Calculated properties

According to scalar-relativistic LDA, an isolated neutral Cl–Se atom pair (lowest state found, referenced to the free atoms) (remark: not checked against measurements) has a pair potential V(r) at r = 0.5 Å of 1131.1 eV, a pair potential V(r) at r = 0.6 Å of 621.2 eV, a pair potential V(r) at r = 0.7 Å of 369.4 eV, a pair potential V(r) at r = 0.8 Å of 235.0 eV, a pair potential V(r) at r = 0.9 Å of 154.2 eV and a pair potential V(r) at r = 1 Å of 101.3 eV.
At the scalar-relativistic LDA level, an isolated neutral O–Pb atom pair (lowest state found, referenced to the free atoms) (remark: not checked against measurements; lacks spin-orbit coupling, which matters here) shows a pair potential V(r) at r = 1.5 Å of -1.173 eV, a pair potential V(r) at r = 1.6 Å of -4.124 eV and a pair potential V(r) at r = 1.8 Å of -6.498 eV.
At the scalar-relativistic Hartree-Fock level, an isolated pair of neutral Mn and Fe atoms (lowest electronic state found, relative to the separate atoms) (remark: not checked against measurements) shows a pair potential V(r) at r = 1.8 Å of 5.978 eV, a pair potential V(r) at r = 2 Å of 3.615 eV and a pair potential V(r) at r = 2.2 Å of 2.060 eV.
At the scalar-relativistic r²SCAN level, an isolated pair of neutral Y and Pd atoms (lowest electronic state found, relative to the separate atoms) (remark: not checked against measurements) shows a pair potential V(r) at r = 1.3 Å of 43.53 eV, a pair potential V(r) at r = 1.4 Å of 25.97 eV, a pair potential V(r) at r = 1.5 Å of 14.69 eV, a pair potential V(r) at r = 1.6 Å of 7.518 eV, a pair potential V(r) at r = 1.8 Å of 0.172 eV and a pair potential V(r) at r = 2 Å of -2.581 eV.